According to AM05, VZrCN (No. 166) has a near-Fermi-level density of states (DOS, window half-width ≈ 0.4 eV) of 0.478 states/eV per atom.